Mo(110)/w-Al0.67Sc0.33N(0001)/Mo(110) capacitor in short circuit, 8 cation planes thick, ordered alloy with zigzag chains of the rarer cation, bcc Mo strained to fit the film, abrupt single-domain model, with Ta in place of the metal of the electrode's first plane at its top interface; TASK on r2SCAN+rVV10 geometries (remark: not checked against measurements); difference between the polarities in the two interfaces' mean electron barrier (polarized up minus down): 0.19 eV